Computed values

When Li3FeO6 [P6_322, no. 182] is calculated with r2SCAN+U, the bulk elastic modulus is 82 GPa.
We ran r2SCAN on Co3In7 [Im-3m] and found that its bulk elastic modulus is 75 GPa.
When BePt2Si [Pmn2_1, no. 31] is calculated with r2SCAN, the bulk elastic modulus is 180 GPa.
When Mn3Ta3C [I4_1md, no. 109] is calculated with r2SCAN, the bulk elastic modulus is 162 GPa.
When magnesium telluride [R3m, no. 160] is calculated with r2SCAN+rVV10, the bulk elastic modulus is 42 GPa.
We ran r2SCAN+D4 on bismuth antimonide [Pnma, no. 62] and found that its bulk elastic modulus is 25 GPa.
We ran r2SCAN on V4ScLu3Ge4 [P4mm, no. 99] and found that its bulk elastic modulus is 94 GPa.
We ran r2SCAN on ZnCu4S3 [C2, no. 5] and found that its bulk elastic modulus is 89 GPa.
When LiSi2O3N [Pc, no. 7] is calculated with r2SCAN, the bulk elastic modulus is 65 GPa.
We ran r2SCAN on ScZrTa3C5 [I4mm] and found that its bulk elastic modulus is 272 GPa.
We ran r2SCAN on Al8Cr4Nb [I4/mmm, no. 139] and found that its bulk elastic modulus is 111 GPa.
When BeSeO4 [I-4] is calculated with r2SCAN, the bulk elastic modulus is 34 GPa.
When HfHO [P-4m2] is calculated with r2SCAN, the bulk elastic modulus is 183 GPa.
We ran r2SCAN+rVV10 on Cu2ReCl6 [P-3] and found that its bulk elastic modulus is 22 GPa.
When SrGa2GeSiO8 [P21/c] is calculated with r2SCAN, the bulk elastic modulus is 70 GPa.
When iron diboride [R-3m, no. 166] is calculated with r2SCAN, the bulk elastic modulus is 226 GPa.